substitutional nitrogen impurity (N_O) in amorphous In-Ga-Zn-O of composition In:Ga:Zn = 1:1:2, O site originally coordinated by Ga (1.83 Å) and three Zn (1.95, 1.97 and 2.05 Å) | DD-PBE0 (remark: a learned potential made the glass; not checked against measurements, and a related check on crystals missed; a single hole may be bound too weakly; one site in one model) | effective correlation energy U: 0.30 eV
InGaZnO4 [P2/m], W on In's site next to interstitial O, Ga and Zn ordered in rows, charge +3, on the In site with 6 O at 2.17 to 2.23 Å and the O site with 1 Ga at 1.94 Å and 3 In at 2.21 to 2.23 Å | r²SCAN (remark: such values missed their lab check) | initial-state O 1s binding-energy shift from the perfect crystal (one atom 1.0 Å from the defect's centre): 2.85 eV | initial-state O 1s binding-energy shift from the perfect crystal (one atom 2.0 Å from the defect's centre, the lower in value of 2 sorts there): 1.21 eV | initial-state O 1s binding-energy shift from the perfect crystal (one atom 2.0 Å from the defect's centre, the higher in value of 2 sorts there): 2.04 eV | initial-state O 1s binding-energy shift from the perfect crystal (one atom 2.1 Å from the defect's centre, the 3rd highest in value of 3 sorts there): 1.25 eV | initial-state O 1s binding-energy shift from the perfect crystal (one atom 2.1 Å from the defect's centre, the 2nd highest in value of 3 sorts there): 2.02 eV | initial-state O 1s binding-energy shift from the perfect crystal (one atom 2.1 Å from the defect's centre, the highest in value of 3 sorts there): 2.76 eV